At the r2SCAN+rVV10 with HSE06 band edges level, interstitial H in black P [Cmce] (in the growth that favours it most) shows a defect formation enthalpy with the Fermi energy at midgap of 1.65 eV.
According to r2SCAN+rVV10 with HSE06 band edges, Bi_Ca in Ca2Bi2Se5 [P-3m1] (Δμ at the growth limit of lowest defect ΔHf) (remark: further charges may be stable) has a defect formation enthalpy with the Fermi energy at midgap of -0.01 eV.
According to r2SCAN+rVV10 with HSE06 band edges, V_Se in Ag2BeSnSe4 [I-4] (Δμ at the growth limit of lowest defect ΔHf) (remark: further charges may be stable) has a defect formation enthalpy with the Fermi energy at midgap of 1.48 eV.
According to r2SCAN+rVV10 with HSE06 band edges, Si_V in sulvanite-type Cu3VTe4 (Δμ at the growth limit of lowest defect ΔHf) has a defect formation enthalpy with the Fermi energy at midgap of 0.87 eV.
At the r2SCAN with HSE06 band edges level, interstitial Li in Li2MgSi [P-43m] (in the growth that favours it most) shows a defect formation enthalpy with the Fermi energy at midgap of 1.83 eV.
At the r2SCAN+rVV10 with HSE06 band edges level, interstitial Br in PrOBr [P4/nmm] (in the growth that favours it most) shows a defect formation enthalpy with the Fermi energy at midgap of 4.21 eV.
According to r2SCAN with HSE06 band edges, F_O in tetragonal Zn2TiO4 (8d site (0.02, 0.26, 0.25), growth conditions most favorable to the defect) (remark: further charges may be stable) has a defect formation enthalpy with the Fermi energy at midgap of -0.84 eV.
According to r2SCAN with HSE06 band edges, V_Mg in MgGa2SiAs4 [I-42m] (Δμ at the growth limit of lowest defect ΔHf) has a defect formation enthalpy with the Fermi energy at midgap of 1.63 eV.